Relaxed structures from a DFT study of these cases:
- C on O's site with added H near the interface of amorphous HfO2 on amorphous In3GaZn2O8
- C on O's site near the interface of amorphous HfO2 on amorphous In3GaZn2O8

They can include metastable forms and reference structures, such as a clean host or a free molecule. Learned potentials proposed many of the starting structures, and made any amorphous part.

A periodic cell (CGa10HHf40In30O159Zn20, charge +1), relaxed in r2SCAN:
261
Lattice="11 0 0 0 11 0 0 0 26.6804" pbc="T T T"
O 7.882 0.992 0.006
In 1.687 9.273 0.231
O 4.321 5.773 0.324
O 5.014 0.026 0.531
Ga 0.804 4.135 0.673
O 3.441 8.308 0.731
In 9.607 1.857 0.94
O 10.454 5.41 0.871
Zn 5.022 1.902 0.983
O 0.364 7.807 1.104
O 6.931 5.342 1.432
Zn 6.883 7.501 1.448
O 7.471 9.634 1.423
O 8.832 7.355 1.606
In 9.624 9.414 1.787
O 0.526 2.708 1.878
O 1.906 5.109 1.931
O 0.704 10.215 1.899
In 1.817 0.992 1.983
In 4.729 9.561 1.998
In 3.644 6.565 2.09
Zn 7.229 0.402 2.186
O 3.486 2.246 2.294
In 8.816 5.301 2.292
Zn 5.872 4.132 2.428
Ga 0.7 6.5 2.384
O 9.222 0.437 2.493
O 6.24 2.247 2.596
O 9.002 3.222 2.73
O 5.35 7.665 2.766
Zn 2.99 3.903 3.131
O 3.099 10.558 3.052
O 2.089 7.371 3.278
O 4.558 5.066 3.462
O 5.835 10.66 3.451
Zn 4.57 1.119 3.619
O 10.5 5.857 3.625
In 1.531 9.29 3.727
In 10.853 3.529 3.86
O 10.239 9.094 3.881
Zn 7.667 2.384 3.976
O 0.596 1.351 4.065
O 7.887 5.662 4.246
In 9.907 0.144 4.564
In 9.172 7.415 4.64
In 5.756 6.607 4.657
O 1.859 3.923 4.761
O 7.211 8.137 4.934
O 7.927 0.675 4.957
O 4.114 1.798 5.304
In 6.498 9.991 5.339
In 2.016 1.915 5.458
O 9.834 3.736 5.641
O 7.124 3.068 5.729
O 3.853 6.979 5.7
O 1.74 9.133 5.773
Ga 8.052 4.67 5.857
In 2.678 5.33 6.219
O 6.267 5.476 6.342
O 4.534 9.944 6.296
O 9.9 7.807 6.528
Ga 3.32 8.543 6.547
O 10.293 10.921 6.574
Zn 5.471 3.497 6.766
Ga 4.129 0.697 6.902
Zn 0.184 9.194 6.924
In 7.693 1.364 7.018
H 1.722 10.915 7.144
O 7.327 10.313 7.225
C 2.158 0.893 7.309
O 5.605 1.583 7.524
O 3.804 4.153 7.46
O 8.745 5.299 7.495
O 1.079 5.41 7.506
In 10.501 4.049 7.661
Ga 9.128 7.047 7.959
O 9.215 2.324 8.083
O 1.284 1.677 8.165
Zn 6.403 6.001 8.168
O 2.895 8.076 8.292
In 10.394 0.512 8.576
O 6.367 4.052 8.799
O 7.531 7.531 8.772
O 0.572 9.702 8.854
Zn 1.508 6.679 8.993
In 7.023 9.654 9.12
O 10.444 6.979 9.268
Zn 5.448 1.262 9.479
In 4.351 4.419 9.506
O 7.353 1.157 9.669
In 2.643 9.644 9.688
O 9.094 9.983 9.728
O 4.915 10.353 9.655
Zn 2.153 2.012 9.764
In 8.05 3.332 9.753
O 10.118 4.203 9.805
O 5.299 6.372 9.84
O 4.058 2.433 10.029
O 2.672 5.562 10.254
Ga 10.542 8.762 10.256
O 10.494 1.184 10.538
O 1.375 7.964 10.711
O 2.408 0.356 10.829
Ga 9.851 5.879 10.786
In 7.051 7.03 11.002
O 8.06 5.225 11.158
In 3.816 7.085 11.168
O 6.663 9.064 11.168
In 8.583 0.524 11.251
O 9.211 7.63 11.332
O 1.672 2.891 11.402
Ga 5.162 10.081 11.612
In 10.595 3.005 11.666
O 3.58 9.048 11.671
O 8.496 2.658 11.766
Zn 0.817 0.364 11.909
In 3.714 1.93 12.112
O 10.866 9.655 12.071
O 5.534 0.855 12.245
O 4.067 4.06 12.201
In 2.058 4.769 12.181
O 10.899 5.203 12.193
O 5.469 6.732 12.565
In 1.399 8.319 12.808
Zn 8.072 4.195 12.909
In 9.183 8.769 13.109
O 8.129 10.668 13.054
O 10.823 1.47 13.188
O 2.649 6.573 13.2
Ga 5.031 5.101 13.323
O 2.641 0.958 13.617
O 5.241 9.834 13.684
O 6.433 4.062 13.816
O 10.755 7.48 13.875
O 1.225 3.912 14.017
Zn 5.919 8.032 14.01
O 7.768 7.668 14.064
Hf 6.406 0.4 14.248
O 9.227 4.549 14.42
Hf 10.987 5.571 14.415
Zn 3.419 10.328 14.386
Zn 9.796 0.672 14.708
Hf 1.189 2.003 14.729
O 2.269 8.742 14.704
O 4.351 5.291 15.048
O 5.213 1.908 15.082
O 8.101 0.395 15.425
Hf 3.17 6.979 15.395
O 0.505 10.914 15.389
Zn 8.303 6.703 15.585
O 10.443 2.385 15.702
O 4.929 7.974 15.681
Hf 5.846 3.872 15.791
O 1.504 5.913 15.855
O 2.479 2.368 16.245
O 5.864 10.752 16.188
O 10.008 5.938 16.271
O 3.126 10.705 16.318
O 7.499 2.773 16.384
Hf 9.265 3.84 16.447
O 6.975 5.432 16.387
Hf 1.375 9.719 16.693
Hf 4.354 1.194 16.859
O 7.659 7.937 17.049
Hf 5.834 8.931 17.222
Hf 7.807 0.901 17.347
O 2.541 7.823 17.314
O 4.681 3.386 17.354
O 10.82 8.278 17.379
O 0.146 4.101 17.604
Hf 0.655 6.405 17.68
O 9.505 10.675 17.669
Hf 2.026 3.307 17.929
O 8.631 4.633 18.227
O 5.956 1.262 18.328
O 9.247 2.069 18.267
Hf 9.058 8.8 18.339
Hf 7.084 6.012 18.355
O 5.32 7.379 18.434
O 4.508 9.898 18.535
O 7.245 10.02 18.53
O 1.3 10.657 18.487
O 3.373 1.871 18.682
O 2.196 5.177 18.726
O 0.904 2.123 19.135
Hf 10.493 0.556 19.246
Hf 5.245 2.991 19.449
Hf 10.053 3.673 19.448
O 5.986 4.811 19.354
Hf 3.603 8.143 19.357
O 10.68 5.868 19.511
O 8.35 7.184 19.491
O 1.483 7.713 19.735
O 10.013 9.478 20.007
Hf 5.915 10.705 20.046
Hf 2.514 0.66 20.092
O 6.835 2.436 20.509
Hf 1.528 5.777 20.646
O 4.528 1.038 20.734
O 9.834 1.936 20.721
O 8.727 4.501 20.749
O 3.623 6.584 20.654
O 2.733 9.692 20.728
O 5.111 9.048 20.927
O 0.651 0.173 21.014
O 0.502 3.989 21.035
O 4.282 3.691 21.135
Hf 9.291 6.355 21.148
Hf 0.709 9.069 21.191
O 7.362 10.693 21.376
O 2.308 1.919 21.712
O 0.097 6.984 21.887
Hf 7.48 3.489 21.995
Hf 0.333 2.142 22.079
O 8.025 7.632 22.083
Hf 4.392 5.494 22.205
O 6.403 5.213 22.371
O 2.257 5.644 22.539
Hf 3.91 9.136 22.581
Hf 4.149 2.151 22.65
Hf 8.207 9.545 22.655
O 1.962 8.564 22.815
O 10.217 9.416 22.799
O 4.195 0.032 23.115
O 8.837 5.39 23.091
O 6.181 2.371 23.262
O 8.875 2.622 23.288
O 4.807 7.373 23.274
O 4.023 4.057 23.614
O 0.6 0.682 23.728
O 0.434 3.259 23.798
Hf 7.229 6.61 23.782
Hf 1.339 6.877 23.819
O 7.249 8.672 24.243
O 8.591 10.938 24.271
Hf 9.72 4.201 24.519
O 3.208 1.839 24.556
Hf 7.499 1.733 24.697
Hf 10.492 10.262 24.686
O 6.11 0.215 24.95
O 10.905 5.922 24.891
O 3.712 9.2 24.852
O 5.728 5.797 24.984
O 2.788 6.313 25.05
O 0.575 8.513 25.221
Hf 4.103 0.117 25.254
Hf 1.17 1.901 25.265
O 8.049 3.53 25.511
O 8.351 6.306 25.498
Hf 3.858 4.345 25.577
Hf 4.475 7.397 25.58
Hf 7.279 9.884 26.047
O 10.823 0.578 26.209
O 10.59 3.127 26.165
O 9.286 9.153 26.188
O 5.315 3.191 26.321
O 2.16 3.539 26.256
Zn 6.781 4.752 26.29
Hf 9.998 7.125 26.326
O 2.357 0.327 26.498
O 6.021 8.312 26.531

A periodic cell (CGa10HHf40In30O159Zn20, charge +1), relaxed in r2SCAN:
261
Lattice="11 0 0 0 11 0 0 0 26.6804" pbc="T T T"
O 7.908 1.011 0.018
In 1.703 9.315 0.264
O 4.309 5.794 0.355
O 5.043 0.022 0.541
Ga 0.859 4.167 0.768
O 3.439 8.317 0.778
O 10.473 5.436 0.882
Zn 5.021 1.91 1.004
In 9.639 1.878 0.954
O 0.357 7.867 1.152
O 6.963 5.385 1.423
Zn 6.899 7.526 1.502
O 7.471 9.668 1.47
O 8.853 7.381 1.646
In 9.652 9.425 1.827
O 0.528 2.709 1.924
O 0.752 10.288 1.924
In 1.864 1.061 2.049
O 1.898 5.16 2.037
In 4.743 9.582 2.033
Zn 7.242 0.469 2.178
In 3.609 6.522 2.161
O 3.527 2.282 2.26
In 8.841 5.297 2.307
Zn 5.883 4.143 2.358
Ga 0.719 6.56 2.437
O 9.258 0.436 2.496
O 6.291 2.274 2.574
O 9.04 3.224 2.724
O 5.32 7.678 2.789
O 3.151 10.614 3.133
O 2.07 7.482 3.357
O 4.616 5.065 3.451
O 5.829 10.739 3.486
Zn 3.214 3.694 3.601
Zn 4.54 1.147 3.736
O 10.518 5.882 3.659
In 1.561 9.41 3.762
In 10.876 3.475 3.928
Zn 7.683 2.474 3.98
O 10.363 9.131 3.96
O 0.694 1.352 4.212
O 7.89 5.591 4.243
In 9.956 0.213 4.555
In 5.807 6.607 4.615
In 9.279 7.357 4.628
O 7.373 8.126 4.66
O 7.988 0.755 4.934
O 1.716 3.856 4.923
O 3.909 2.367 5.04
In 6.722 9.943 5.202
O 9.7 3.641 5.636
O 3.721 6.783 5.581
O 6.952 3.094 5.716
In 1.983 1.787 5.872
Ga 7.971 4.654 5.898
O 2.05 9.546 5.973
O 4.929 9.325 6.238
In 2.523 5.249 6.281
O 6.312 5.621 6.34
Zn 5.098 3.211 6.42
O 10.408 10.897 6.542
O 9.959 7.751 6.551
Ga 3.461 8.263 6.57
C 2.48 10.81 6.69
In 7.549 1.415 6.972
Zn 0.162 9.169 6.966
O 7.424 10.324 7.12
Ga 4.384 10.826 7.229
O 5.411 1.365 7.261
O 3.78 4.148 7.458
O 8.737 5.213 7.548
O 0.933 5.466 7.521
In 10.522 3.897 7.638
H 1.827 10.878 7.556
O 0.938 2.225 7.844
Ga 9.134 6.961 7.959
O 9.028 2.289 8.122
Zn 6.349 5.947 8.172
O 2.825 7.96 8.26
In 10.357 0.578 8.49
O 7.532 7.508 8.748
O 6.298 3.972 8.836
O 0.536 9.72 8.846
Zn 1.435 6.633 9.009
In 7.025 9.668 8.998
O 4.701 10.332 9.036
Zn 5.355 1.322 9.328
O 10.407 7.007 9.321
Zn 1.963 2.086 9.453
In 4.314 4.405 9.486
O 7.161 0.915 9.598
In 2.604 9.613 9.62
In 8.032 3.429 9.723
O 9.068 9.976 9.693
O 3.906 2.392 9.84
O 10.076 4.216 9.819
O 5.264 6.367 9.822
O 2.645 5.569 10.23
Ga 10.483 8.789 10.24
O 10.416 1.183 10.473
O 2.263 0.424 10.594
O 1.393 7.99 10.71
Ga 9.803 5.893 10.808
In 7.008 7.057 10.947
O 6.498 9.095 10.976
In 3.771 7.111 11.138
In 8.487 0.514 11.168
O 1.612 2.905 11.238
O 8.016 5.245 11.175
O 9.124 7.656 11.35
O 3.614 9.131 11.544
In 10.546 2.996 11.616
O 8.414 2.633 11.69
Zn 0.752 0.368 11.807
Ga 5.193 10.042 11.815
In 3.558 1.869 11.897
O 4.05 4.016 12.093
In 2.032 4.744 12.121
O 10.823 9.654 12.05
O 5.412 0.843 12.202
O 10.875 5.215 12.187
O 5.437 6.738 12.542
In 1.333 8.301 12.801
Zn 8.042 4.167 12.891
O 8 10.643 12.972
O 10.799 1.475 13.144
O 2.627 6.571 13.14
In 9.143 8.793 13.119
Ga 4.992 5.06 13.247
O 2.584 0.929 13.506
O 5.237 9.806 13.732
O 6.399 4.051 13.792
O 10.708 7.471 13.87
O 1.233 3.894 13.959
O 7.745 7.7 14.102
Zn 5.887 7.949 14.061
Hf 6.39 0.423 14.27
O 9.215 4.513 14.394
Hf 10.968 5.549 14.383
Zn 3.362 10.358 14.369
O 2.268 8.737 14.646
Zn 9.816 0.692 14.711
Hf 1.199 1.996 14.69
O 4.329 5.291 14.982
O 5.194 1.909 15.09
O 8.107 0.416 15.384
Hf 3.141 6.977 15.36
O 0.513 10.906 15.368
Zn 8.303 6.715 15.601
O 10.465 2.392 15.677
O 4.898 7.96 15.71
Hf 5.822 3.894 15.777
O 1.489 5.894 15.818
O 2.47 2.356 16.221
O 9.996 5.925 16.24
O 5.886 10.766 16.192
O 3.127 10.703 16.297
O 7.487 2.783 16.36
Hf 9.264 3.832 16.441
O 6.94 5.453 16.381
Hf 1.369 9.72 16.71
Hf 4.347 1.198 16.872
O 7.651 7.944 17.064
Hf 5.823 8.935 17.234
Hf 7.801 0.912 17.334
O 4.658 3.398 17.339
O 2.488 7.827 17.263
O 10.798 8.281 17.378
O 0.145 4.112 17.589
Hf 0.652 6.408 17.657
O 9.495 10.693 17.664
Hf 2.03 3.319 17.907
O 9.243 2.094 18.242
O 8.631 4.654 18.207
O 5.962 1.285 18.329
Hf 7.088 6.025 18.357
Hf 9.052 8.816 18.355
O 5.317 7.405 18.455
O 4.502 9.927 18.525
O 7.238 10.036 18.533
O 1.295 10.675 18.481
O 3.368 1.882 18.679
O 2.19 5.189 18.71
O 0.905 2.147 19.124
Hf 10.492 0.582 19.243
O 5.974 4.827 19.335
Hf 10.057 3.7 19.446
Hf 3.621 8.174 19.412
Hf 5.244 3.011 19.464
O 10.687 5.892 19.499
O 8.348 7.2 19.504
O 1.509 7.745 19.748
O 10.02 9.505 20.006
Hf 2.509 0.696 20.114
Hf 5.909 10.725 20.052
O 6.834 2.468 20.523
Hf 1.534 5.8 20.645
O 4.526 1.061 20.74
O 9.834 1.965 20.708
O 8.719 4.528 20.735
O 3.632 6.585 20.657
O 2.727 9.734 20.75
O 5.084 9.059 20.916
O 0.641 0.205 21.016
O 0.494 4.014 21.037
O 4.289 3.712 21.15
Hf 9.296 6.374 21.164
Hf 0.71 9.095 21.206
O 7.343 10.691 21.391
O 2.304 1.947 21.731
O 0.105 7.012 21.879
Hf 7.497 3.516 22.015
Hf 0.32 2.165 22.1
O 8.04 7.653 22.103
Hf 4.396 5.521 22.236
O 6.409 5.233 22.388
O 2.255 5.669 22.541
Hf 3.913 9.159 22.616
Hf 4.157 2.182 22.672
Hf 8.214 9.568 22.683
O 1.969 8.591 22.832
O 10.228 9.438 22.811
O 4.204 0.058 23.131
O 8.845 5.397 23.097
O 6.197 2.394 23.274
O 8.906 2.64 23.29
O 4.819 7.397 23.272
O 4.032 4.084 23.637
O 0.605 0.714 23.744
O 0.457 3.289 23.812
Hf 7.237 6.634 23.803
Hf 1.354 6.899 23.84
O 7.256 8.696 24.264
O 8.61 10.962 24.281
Hf 9.751 4.224 24.545
O 3.229 1.873 24.576
Hf 7.519 1.749 24.712
Hf 10.508 10.285 24.709
O 10.913 5.955 24.899
O 3.736 9.219 24.873
O 6.129 0.239 24.965
O 5.735 5.831 25.01
O 2.805 6.338 25.053
Hf 4.119 0.141 25.274
Hf 1.188 1.932 25.295
O 0.59 8.538 25.251
O 8.072 3.55 25.514
O 8.37 6.338 25.507
Hf 3.875 4.36 25.612
Hf 4.48 7.417 25.642
Hf 7.286 9.908 26.087
O 10.842 0.599 26.222
O 10.625 3.159 26.193
O 9.292 9.179 26.217
O 5.343 3.213 26.342
O 2.175 3.568 26.297
Zn 6.812 4.779 26.29
Hf 10.014 7.146 26.357
O 2.381 0.355 26.504
O 6.042 8.325 26.567

A periodic cell (CGa10HHf40In30O159Zn20, charge +2, net moment 1 μB), relaxed in r2SCAN:
261
Lattice="11 0 0 0 11 0 0 0 26.6804" pbc="T T T"
O 7.925 0.981 0.015
O 4.348 5.744 0.318
In 1.692 9.26 0.257
O 5.017 0.061 0.536
Ga 0.823 4.078 0.734
O 3.442 8.286 0.712
O 10.476 5.444 0.868
In 9.657 1.825 0.964
Zn 5.077 1.935 1.036
O 0.281 7.84 1.167
O 6.984 5.385 1.406
O 7.496 9.652 1.449
Zn 6.913 7.507 1.56
In 1.931 0.99 1.894
O 0.567 2.618 1.932
In 9.652 9.397 1.854
O 0.732 10.254 1.914
O 1.91 5.056 1.962
In 4.8 9.547 1.953
In 3.652 6.533 2.077
Zn 7.25 0.455 2.176
O 8.774 7.421 2.222
In 8.837 5.23 2.308
O 3.546 2.248 2.351
Ga 0.691 6.453 2.385
O 9.267 0.419 2.51
O 6.346 2.319 2.539
Zn 5.925 4.187 2.456
O 9.078 3.183 2.764
O 5.32 7.667 2.79
O 3.132 10.52 2.997
O 2.089 7.34 3.232
Zn 2.993 3.862 3.251
O 5.828 10.743 3.436
O 4.563 5.059 3.462
O 10.53 5.758 3.635
Zn 4.388 1.013 3.721
In 1.578 9.266 3.673
Zn 7.66 2.429 3.993
In 10.883 3.542 3.976
O 10.335 9.176 4.035
O 7.804 5.528 4.254
In 9.085 7.363 4.437
O 0.624 1.561 4.502
In 9.974 0.281 4.56
In 5.736 6.558 4.676
O 7.972 0.701 4.942
O 1.875 4.022 4.863
O 7.184 8.066 4.924
In 6.598 9.954 5.235
O 3.816 1.68 5.394
O 7.035 3.051 5.747
O 9.774 3.806 5.716
O 3.886 6.973 5.73
O 1.731 8.928 5.705
Ga 8.012 4.642 5.923
In 1.922 2.248 6.072
O 4.64 9.796 6.137
In 2.61 5.462 6.253
H 1.735 10.927 6.347
O 6.218 5.448 6.397
O 9.756 7.614 6.412
Zn 10.956 9.046 6.368
Ga 3.334 8.532 6.548
O 10.314 10.82 6.587
Ga 4.188 0.473 6.808
Zn 5.402 3.498 6.825
In 7.601 1.351 6.992
O 7.333 10.287 7.158
C 2.288 0.163 7.264
O 3.65 4.087 7.423
O 5.52 1.512 7.488
O 0.995 5.64 7.48
O 8.629 5.232 7.649
In 10.537 4.1 7.697
O 0.903 2.455 7.931
Ga 9.067 7.01 7.952
O 9.039 2.332 8.107
Zn 6.343 6.01 8.191
O 2.865 8.169 8.3
In 10.421 0.687 8.435
O 1.573 10.874 8.364
O 6.228 3.971 8.816
O 7.498 7.56 8.792
Zn 1.462 6.833 8.963
In 7.067 9.707 9.082
O 10.361 7.027 9.301
Zn 5.428 1.299 9.468
Zn 1.981 1.997 9.531
In 4.213 4.416 9.504
O 9.355 9.958 9.538
O 7.295 0.862 9.649
In 8.023 3.463 9.679
In 2.809 9.723 9.745
O 4.881 10.367 9.655
O 10.09 4.241 9.816
O 5.271 6.338 9.841
O 3.921 2.393 9.87
O 2.591 5.71 10.235
Ga 10.376 8.706 10.419
O 10.536 1.181 10.45
O 1.235 8.32 10.556
Ga 9.802 5.881 10.794
O 2.362 0.441 10.854
In 7.025 7.06 10.991
O 8.014 5.244 11.144
O 6.689 9.1 11.122
In 8.631 0.536 11.201
O 1.642 2.965 11.24
In 3.858 7.081 11.207
O 9.155 7.638 11.435
O 8.466 2.661 11.638
In 10.588 3.022 11.597
Ga 5.203 10.114 11.618
O 3.591 9.047 11.691
Zn 0.793 0.377 11.92
In 3.603 1.92 11.97
O 4.06 4.1 12.05
In 2.023 4.793 12.128
O 5.464 0.901 12.223
O 10.871 5.238 12.184
O 10.775 9.714 12.176
O 5.494 6.728 12.574
In 1.378 8.383 12.781
Zn 8.064 4.148 12.882
O 8.091 10.716 12.999
O 10.796 1.529 13.144
O 2.61 6.625 13.106
In 9.153 8.823 13.233
Ga 5.03 5.057 13.26
O 2.623 0.997 13.594
O 5.252 9.856 13.662
O 6.415 4.015 13.779
O 10.764 7.498 13.865
O 1.237 3.932 13.964
Zn 5.893 8.039 14.023
O 7.741 7.704 14.122
Hf 6.392 0.442 14.228
O 9.204 4.552 14.391
Hf 10.971 5.579 14.388
Zn 3.417 10.373 14.36
Zn 9.803 0.717 14.698
Hf 1.2 2.034 14.707
O 2.281 8.766 14.663
O 4.333 5.299 14.971
O 5.194 1.919 15.087
O 8.104 0.401 15.391
Hf 3.157 7.004 15.366
O 0.507 10.934 15.357
Zn 8.288 6.693 15.604
O 10.448 2.41 15.676
O 4.913 7.983 15.685
Hf 5.827 3.884 15.774
O 1.498 5.922 15.814
O 2.475 2.385 16.229
O 10.003 5.935 16.246
O 5.876 10.763 16.171
O 3.127 10.715 16.296
O 7.492 2.781 16.355
Hf 9.259 3.845 16.436
O 6.947 5.439 16.387
Hf 1.372 9.736 16.677
Hf 4.358 1.195 16.858
O 7.659 7.937 17.062
Hf 5.839 8.943 17.217
Hf 7.811 0.906 17.323
O 4.683 3.403 17.347
O 2.525 7.83 17.272
O 10.817 8.281 17.363
O 0.152 4.112 17.588
Hf 0.663 6.412 17.652
O 9.51 10.68 17.654
Hf 2.032 3.315 17.918
O 9.253 2.081 18.241
O 8.632 4.643 18.216
O 5.968 1.273 18.313
Hf 9.066 8.804 18.338
Hf 7.083 6.021 18.362
O 5.324 7.391 18.428
O 4.518 9.916 18.523
O 7.254 10.033 18.522
O 1.306 10.668 18.469
O 3.38 1.879 18.672
O 2.207 5.189 18.7
O 0.907 2.133 19.124
Hf 10.5 0.564 19.23
Hf 5.258 2.995 19.441
Hf 10.063 3.681 19.434
O 5.994 4.818 19.371
Hf 3.622 8.158 19.366
O 10.696 5.876 19.496
O 8.36 7.186 19.497
O 1.507 7.724 19.725
O 10.034 9.483 19.996
Hf 5.934 10.717 20.044
Hf 2.525 0.668 20.086
O 6.847 2.421 20.502
Hf 1.551 5.779 20.621
O 3.646 6.585 20.642
O 4.539 1.043 20.724
O 9.838 1.944 20.706
O 2.744 9.706 20.727
O 8.742 4.504 20.75
O 5.119 9.05 20.909
O 0.657 0.182 21.002
O 0.513 3.992 21.025
O 4.301 3.683 21.131
Hf 9.319 6.354 21.141
Hf 0.726 9.074 21.183
O 7.368 10.673 21.392
O 2.322 1.919 21.711
O 0.134 6.985 21.872
Hf 7.508 3.463 21.99
Hf 0.343 2.139 22.064
O 8.053 7.621 22.096
Hf 4.436 5.491 22.187
O 6.445 5.193 22.385
O 2.296 5.618 22.511
Hf 4.17 2.153 22.647
Hf 3.942 9.141 22.583
Hf 8.218 9.532 22.675
O 1.993 8.573 22.814
O 10.233 9.403 22.801
O 4.232 0.04 23.113
O 8.888 5.383 23.105
O 6.21 2.351 23.263
O 8.909 2.602 23.293
O 4.818 7.363 23.262
O 4.065 4.064 23.613
O 0.618 0.663 23.72
O 0.459 3.238 23.803
Hf 7.287 6.588 23.797
Hf 1.416 6.862 23.776
O 7.268 8.644 24.27
O 8.623 10.914 24.294
Hf 9.748 4.176 24.517
O 3.228 1.843 24.555
Hf 7.522 1.719 24.71
Hf 10.521 10.252 24.685
O 10.981 5.898 24.84
O 3.779 9.201 24.846
O 6.155 0.186 24.961
O 5.795 5.819 25
O 2.838 6.302 25.041
O 0.613 8.482 25.228
Hf 4.147 0.121 25.254
Hf 1.194 1.893 25.254
O 8.07 3.531 25.501
O 8.443 6.335 25.525
Hf 3.863 4.321 25.578
Hf 4.522 7.39 25.581
Hf 7.326 9.86 26.071
O 10.852 0.569 26.201
O 10.619 3.133 26.198
Hf 10.135 7.1 26.23
O 9.32 9.097 26.232
O 5.337 3.166 26.295
O 2.181 3.505 26.287
Zn 6.774 4.71 26.302
O 2.379 0.303 26.481
O 6.042 8.309 26.607
